Computed values

Calculations on CoFe [#12] (keeping the RuCo lattice) with DFT (PBEsol) yield a N(E) within ~0.2 eV of E_F of 0.855 states/eV per atom, a ⟨v_F⟩ of 3.260 10⁵ m/s, a spin polarisation near the Fermi level of -64.15 % and a maximum spin magnetic moment on a single atom of 2.744 Bohr magnetons. When unstrained Fe0.5Co0.5 (alloy) is measured, the ordered moment is 2.9 μB (for Fe, neutron diffraction).